Simulation summary

With DFT-r2SCAN, we obtain for the N_{Si}–Te_{Si} center in Si (+1 charge state, C_3v configuration) an average N–Si bond length (3 bonds of the defect N, 64-site supercell, single k-point) of 1.841 Å and a net μ_spin of 0 μB.